Computed values

crystal; symmetry; theory; net magnetic moment [μB/atom]
triclinic Ag₂CuAsO₄; P1; r²SCAN+rVV10; 0.00